formula, symmetry, case, functional, remark, rigid ΔW_sep per O atom (doped minus pure crystal) [eV], "peak cohesive stress in unrelaxed cleavage, approximated by the stress at r2SCAN's peak-stress opening [GPa]", relative change in cohesive strength vs. the pure crystal (estimated at the r2SCAN peak-stress separation) [%]
N1 Ti1, #225, "(100) cleavage through a layer of substitutional O on N sites, 2.79 O/nm² (1 per 4 in-plane primitive cells), charge-neutral cell, cleaved between planes 2.12 Å apart, Ti and N in the outermost layer of both faces", RPBE on rescaled r2SCAN geometries, not checked against measurements, -0.32, 25.7, -4.7